{"formula": "Co + Hf system (two neutral atoms in free space)", "case": "lowest electronic state found, positive if the Hf end is positive", "xc": "scalar-relativistic r2SCAN", "μ at 0.3 Å separation [D]": -0.41, "μ at 0.35 Å separation [D]": 0.60, "μ at 0.4 Å separation [D]": -0.52, "μ at 0.45 Å separation [D]": -0.30, "μ at 0.5 Å separation [D]": -0.01, "μ at 0.6 Å separation [D]": 3.88}
{"formula": "He + Os system (two neutral atoms in free space)", "case": "lowest electronic state found, positive if the Os end is positive", "xc": "scalar-relativistic r2SCAN", "μ at 1.4 Å separation [D]": -0.65, "μ at 1.5 Å separation [D]": -1.04, "μ at 1.6 Å separation [D]": -1.39, "μ at 1.8 Å separation [D]": -1.75, "μ at 2 Å separation [D]": -1.37, "μ at 2.2 Å separation [D]": -1.03}
{"formula": "gaseous RhH2Cp", "xc": "ωB97X-D3(BJ)", "molecular dipole moment [D]": 2.39}
{"formula": "gaseous IF6", "case": "name: iodine hexafluoride", "xc": "ωB97M-V without VV10//ωB97X-D3(BJ)", "molecular dipole moment [D]": 0.00}